DFT results

With DFT (r2SCAN), we obtain for YbZnPb [P6<sub>3</sub>mc] a crystal density of 10.25 g/cm³, a signed distance to the hull of all other phases (positive above) of -6 meV atom⁻¹, a cohesive energy of 2.58 eV/atom and a D(E<sub>F</sub>) of 0.25 per eV per atom.
Calculations on ordered Ag<sub>2</sub>Te<sub>0.5</sub>S<sub>0.5</sub> [P2<sub>1</sub>] with r²SCAN+rVV10 yield a crystal density of 7.85 g/cm³, a signed distance to the hull of all other phases (positive above) of 26 meV atom⁻¹, a cohesive energy of 3.11 eV/atom and a D(E<sub>F</sub>) of 0.00 per eV per atom. When Ag2Te0.5S0.5 (cervelleite, P21/c) is measured, the density is 8.53 g/cm³ (X-ray density).
Calculations on PaN2 [C2/m] with DFT (r2SCAN) yield a formation enthalpy of -1.63 eV/atom.
With r²SCAN+U, we obtain for Ca<sub>2</sub>Cr<sub>5</sub>O<sub>10</sub> [P-1] a mean atomic volume of 11.9 Å^3/atom.